Calculated properties

At the r2SCAN+rVV10 level, the 6-cation-layer rutile (P42/mnm) TiO$_{2}$(110) slab in vacuum (2×1 cell, bare, doped with 2 N for O and 1 O vacancy per 38 Å² cell, dopants in the middle layers) (remark: not checked against measurements) shows an energy of solution of nitrogen from NH$_{3}$, releasing H$_{2}$O of 2.984 eV per N and a vacuum-level step change abs(ΔE$_{vac}$(doped) − ΔE$_{vac}$(undoped)) of 0.20 eV.
According to r2SCAN+rVV10, a freestanding (001)-oriented monoclinic Hf$_{0.5}$Zr$_{0.5}$O$_{2}$ (P21/c) thin film with a thickness of 6 cation layers (Hf and Zr in alternate planes, 2×1 cell, bare, doped with 1 N for O and 1 F for O per 53 Å² cell, dopants in the second cation layer at the face with the lower vacuum level before doping) (remark: not checked against measurements) has a solution energy of N taking up HF and NH$_{3}$ and giving off H$_{2}$O of 1.845 eV per N and a change in vacuum level difference upon doping (initially higher-E$_{vac}$ face minus initially lower-E$_{vac}$ face) of 0.39 eV.
At the r2SCAN+rVV10 level, a freestanding (001)-oriented monoclinic HfO$_{2}$ (P21/c) thin film with a thickness of 6 cation layers (2×1 cell, bare, doped with 1 N for O and 1 F for O per 53 Å² cell, dopants in the second cation layer) (remark: not checked against measurements) shows a solution energy of N taking up HF and NH$_{3}$ and giving off H$_{2}$O of 1.951 eV per N and a change in the vacuum level difference across the slab relative to the undoped slab (surface closer to the dopants minus surface farther away) of -0.43 eV.
According to r2SCAN on r2SCAN+rVV10 geometries, an unsupported 6-cation-layer (111) slab cleaved from ferroelectric o-ZrO$_{2}$ (Pca21) (polar axis c, with 1 × (OH⁻ added on the positive face and H⁺ added on the negative face), doped with 2 N for O and 1 O vacancy per 46 Å² cell, dopants in the outermost cation layer at the polarization's positive face) (remark: not checked against measurements; includes a lasting rearrangement of the host) has an energy of solution of nitrogen from NH$_{3}$, releasing H$_{2}$O of 2.094 eV per N.